RhCl(CO)₂ on the (211) surface of rhodium precovered with 7.5 NH species per nm², supercell area of 1.07 nm²
functional: rev-vdW-DF2
remark: the layer rearranges into a higher form than its reference, and a lower one may exist; an adsorbed state may be short-lived
shortest bond from adsorbate Rh to surface Rh: 2.61 Å
shortest bond from adsorbate C to surface Rh: 2.04 Å
shortest bond from adsorbate Cl to surface Rh: 2.45 Å
longest Rh-C bond length within the adsorbate: 1.94 Å
C-O bond length within the adsorbate: 1.19 Å
Rh-Cl bond length within the adsorbate: 2.52 Å